First-principles data

## reaction Pt(CH3)3(Cp)* + H* → Pt(CH3)2(Cp)* + CH4* on Pt(111)
rev-vdW-DF2 results
remark: this method puts whole depositions too far uphill; an adsorbate's ring lies on the surface, and has nearly left its metal
ΔE of reaction with adsorbates at infinite separation: -2.09 eV

## reaction SiHC(CH3)(NCH3)2* → Me-amd* + SiH* on Ni/Si-terminated NiSi(010) (axes b < a < c), Me-amd: N,N'-dimethylacetamidinate
RPBE//rev-vdW-DF2 results
remark: not checked against measurements
ΔE of reaction with adsorbates at infinite separation: -1.28 eV

## decomposition of surface-bound CF2O to surface-bound CFO and fluorine adatom on Rh(100)
r²SCAN+rVV10//rev-vdW-DF2 results
remark: not checked against measurements
ΔE of reaction with adsorbates at infinite separation: -1.00 eV

## alpha-AlF3 (01-12), 5-fold coordinated site, ligand transfer F* + AlCl(CH3)2 → Cl* + AlF(CH3)2, which hands Cl to a top Al atom (originally bonded to 5 F; already with 2 Cl in place of as many F), 1.92 nm² cell
r²SCAN+rVV10 results
remark: not checked against measurements; other bonds change too
reaction energy from the separated reactants to the adsorbed products, before desorption: -1.05 eV